| Crystal | Symmetry | Functional | Shear modulus [GPa] | Young's modulus [GPa] |
|---|---|---|---|---|
| HfTi2N3 | Immm, no. 71 | r²SCAN | 179 | 442 |
| Ga4Si | I4/m | GGA-PBEsol | 6 | 18 |
| CrIr2V3O12 | Cmm2, no. 35 | r2SCAN+U | 114 | 299 |
| ScC | C2/c, no. 15 | GGA-PBEsol | 87 | 217 |
| Ruddlesden-Popper Ca2MnO4 | I4_1/acd, no. 142 | r2SCAN+U | 85 | 215 |
| Sn2GeRuS4 | P1 | r²SCAN | 41 | 103 |
| Ca4MgHgAs4 | P21 | r²SCAN | 29 | 73 |
| YZnSn | P6_3/mmc, no. 194 | GGA-PBEsol | 50 | 121 |
| BiAl2Se4 | P4/nnc, no. 126 | r2SCAN+rVV10 | 21 | 50 |
| HfSi2O6 | C2 | r²SCAN | 19 | 45 |
| Re14RuOs | Amm2, no. 38 | r²SCAN | 196 | 503 |
| SrY5P2S4 | P-3m1 | GGA-PBEsol | 56 | 138 |